Simulation summary

Mo(110) with 5.4 Cl/nm² on the terrace, etch step *MoCl3 + *Cl → MoCl4(g) (the Mo is an adatom, and takes Cl from the terrace), cell area 1.12 nm² | r2SCAN+rVV10 (remark: a structure isn't fully relaxed) | ZPVE correction to the reaction barrier: -0.01 eV
bare amorphous InGaZnO4, surface Ga atom (bonded to 4 O, and to F of the adsorbate; 1.9 Å below the adsorbate-free surface's top heavy atom) beside reacted CF2 (split into CF (on Ga and O) and F (on Ga and Zn)), coverage 0.86 per nm² | PBEsol ΔSCF on r2SCAN+rVV10 geometries (remark: its lab check passed, but had no case like this; one small patch, and a learned potential made the glass; its calibration, in a metal, may not carry over; other products may be lower) | binding energy Eb of the gallium 2p3/2 level with respect to the vacuum level of the surface without adsorbates (calibrated to one measured line): 1123.48 eV
BN (F-43m), W on B's site, charge +1, 2 unpaired electrons, no free-carrier scattering, 1e20 defects/cm³ | r2SCAN + T-matrix and Boltzmann transport (remark: this method missed its lab check on dopants that give free carriers; leaves out scattering by the defect's spin or reorientation) | κ_lat at 300 K with the defects modeled as pure mass disorder: 318 W/m-K
scission of surface-bound CH2CO into surface-bound CH2 and CO on Ru(10-11) | harmonic transition-state theory on r2SCAN+rVV10//rev-vdW-DF2 (remark: the same calculation in rev-vdW-DF2 missed its lab check on barriers; the saddle is mainly another motion than the bond's breaking) | log10 kf(200 °C) in s⁻¹: 4.8 | log10 kf(300 °C) in s⁻¹: 6.4 | log10 kf(400 °C) in s⁻¹: 7.5 | log10 of the reverse rate constant in s⁻¹ at 300 °C, per site at unit coverages: -0.8 | log10 of the reactive sticking probability at 300 °C: 0.0